ordered Sn0.2Ge0.8S0.4Se0.6 [R3m] by PET-OMat-S (machine-learned potential) -> lowest ω_opt(Γ) (< 0 if imaginary) 36.29 1/cm
TiSrO3 [P4mm] by DFT-PBEsol -> lowest ω_opt(Γ) (< 0 if imaginary) -32.18 1/cm, mean clamped-ion dielectric constant 6.259, static refractive index n(0) averaged over directions 2.502; vs experiment: TiSrO3 (Pm-3m): refractive index 2.41 (visible light); TiSrO3 (perovskite, Pm-3m): electronic permittivity 5.2
wurtzite InP [P63mc], at 0.5 GPa by GFN1-xTB (tight binding) -> lowest ω_opt(Γ) (< 0 if imaginary) 44.98 1/cm
RuNi [P4/mmm] by DFT (r2SCAN) -> lowest ω_opt(Γ) (< 0 if imaginary) 183.7 1/cm
GaLiCl4, sheet by SevenNet-l3i5 (machine-learned potential) -> lowest ω_opt(Γ) (< 0 if imaginary) 61.49 1/cm
ordered In0.5Ga0.5P0.5Sb0.5 [Pmm2] by DFT-PBEsol -> lowest ω_opt(Γ) (< 0 if imaginary) 50.69 1/cm
ordered GaSe0.5S0.5 [R3m] by PBEsol+D3(BJ) -> lowest ω_opt(Γ) (< 0 if imaginary) 61.55 1/cm
WSiC2 [P-4m2] by DFT-PBE -> lowest ω_opt(Γ) (< 0 if imaginary) 197.1 1/cm
SrMgTi2O6 [I-42m] by MACE-MPA-0 (machine-learned potential) -> lowest ω_opt(Γ) (< 0 if imaginary) -183.6 1/cm
tetragonal TiBaO3 [P4mm], lattice parameters set to PbTiO3 values by PET-MAD-S 1.6 (machine-learned potential) -> lowest ω_opt(Γ) (< 0 if imaginary) 159.9 1/cm
Hg3S2Se [Imm2] by PET-OMat-S (machine-learned potential) -> lowest ω_opt(Γ) (< 0 if imaginary) 25.10 1/cm
V6ZrN7 [R-3] by PET-OMat-S (machine-learned potential) -> lowest ω_opt(Γ) (< 0 if imaginary) 51.97 1/cm